Calculated properties

* a-HfO$_2$ with a surface OH coverage of 6.7 per nm², dimethylbis(methylcyclopentadienyl)hafnium adsorbed on a full inhibitor layer of butanethiol (bound by BuSH + OH* → C4H9S* + H2O; 3.3 per nm²), surface cell area 1.19 nm², p = 10 Pa: transition-state theory on HSE06-D3(BJ)//r2SCAN+rVV10 (remark: not checked against measurements; one patch of a glass that a learned potential made; with estimated vibrations) log10 of the equilibrium fractional coverage by the intact molecule, ignoring reactions (250 °C) -7.2
* clean TiN(100) surface, MoO2Cl2 adsorbed on a full inhibitor layer of 1,3-dimethylimidazol-2-ylidene (bound by IMe → C5H7N2* + ½ H2; 3.4 per nm²), less one molecule per cell,, surface cell area 1.78 nm², p = 10 Pa: transition-state theory on optB88-vdW//r2SCAN+rVV10 (remark: not checked against measurements; its electronic state is in doubt; with estimated vibrations) log10 of the equilibrium fractional coverage by the intact molecule, ignoring reactions (400 °C) 0.0
* a-SiO$_2$ with a surface OH coverage of 4.1 per nm², (2,4-dimethylpentadienyl)(ethylcyclopentadienyl)ruthenium adsorbed on a full inhibitor layer of bis(dimethylamino)dimethylsilane (bound by SiMe2(NMe2)2 + H* → SiC4H12N* + C2H7N; 2.1 per nm²), surface cell area 1.45 nm², p = 10 Pa: transition-state theory on rev-vdW-DF2//r2SCAN+rVV10 (remark: not checked against measurements; one patch of a glass that a learned potential made; the slab has a lower form; with estimated vibrations) log10 of the equilibrium fractional coverage by the intact molecule, ignoring reactions (250 °C) -8.5
* bare Cu(111), Si2Cl6 adsorbed on a full inhibitor layer of butanethiol (bound by BuSH → C4H9S* + ½ H2; 6.1 per nm²), less one molecule per cell,, 1.48 nm² cell, gas at 10 Pa: transition-state theory on rev-vdW-DF2//r2SCAN+rVV10 (remark: not checked against measurements; with estimated vibrations) log10 of the equilibrium fractional coverage by the intact molecule, ignoring reactions (400 °C) -9.9
* bare Ru(0001), tricarbonyl(trimethylenemethane)ruthenium adsorbed on a full inhibitor layer of butanal (bound by butanal → C4H7O* + ½ H2; 3.8 per nm²), less one molecule per cell,, 1.57 nm² cell, gas at 10 Pa: transition-state theory on optB88-vdW//r2SCAN+rVV10 (remark: not checked against measurements; with estimated vibrations) log10 of the equilibrium fractional coverage by the intact molecule, ignoring reactions (250 °C) -8.4
* amorphous Si3N4 with 4.3 NH2 and 4.3 NH per nm², dicarbonyl(cyclopentadienyl)(ethyl)ruthenium adsorbed on a full inhibitor layer of acetylacetone (enol) (bound by Hacac + NH2* → C5H7O2* + NH3; 3.4 per nm²), less one molecule per cell,, 1.16 nm² cell, gas at 10 Pa: transition-state theory on HSE06-D3(BJ)//r2SCAN+rVV10 (remark: not checked against measurements; one patch of a glass that a learned potential made; the slab has a lower form; with estimated vibrations) log10 of the equilibrium fractional coverage by the intact molecule, ignoring reactions (250 °C) -7.3
* clean W(110) surface, tetrakis(dimethylamido)hafnium adsorbed on a full inhibitor layer of ethanol (bound by EtOH → C2H5O* + ½ H2; 6.7 per nm²), surface cell area 1.48 nm², p = 10 Pa: transition-state theory on rev-vdW-DF2//r2SCAN+rVV10 (remark: not checked against measurements; with estimated vibrations) log10 of the equilibrium fractional coverage by the intact molecule, ignoring reactions (250 °C) -10.2
* a-Al$_2$O$_3$ with a surface OH coverage of 7.2 per nm², butanoic acid adsorbed, surface cell area 1.11 nm², p = 10 Pa: transition-state theory on r2SCAN+rVV10 (remark: not checked against measurements; one patch of a glass that a learned potential made; the slab has a lower form) log10 of the equilibrium fractional coverage by the intact molecule, ignoring reactions (250 °C) -0.3
* clean Mo(110) surface, bis(ethylcyclopentadienyl)ruthenium adsorbed on a full inhibitor layer of (dimethylamino)trimethylsilane (bound by SiMe3(NMe2) → SiC5H14N* + ½ H2; 2.0 per nm²), surface cell area 1.54 nm², p = 10 Pa: transition-state theory on rev-vdW-DF2//r2SCAN+rVV10 (remark: not checked against measurements; the adsorbed precursor has a lower state, perhaps behind a barrier; with estimated vibrations) log10 of the equilibrium fractional coverage by the intact molecule, ignoring reactions (250 °C) -8.8